First-principles data

dissociation of AlCl₃(AsH₃) into AlCl₂(AsH₃) and Cl in the gas phase by r²SCAN-D4//ωB97X-D3(BJ) (remark: not checked against measurements) => bond strength (BDE, 0 K) 5.05 eV
the gas-phase dissociation Mo(O)EtCl → MoOCl + C2H5 by r²SCAN-D4//ωB97X-D3(BJ) (remark: not checked against measurements; a ground state's spin is unsure) => bond strength (BDE, 0 K) 2.40 eV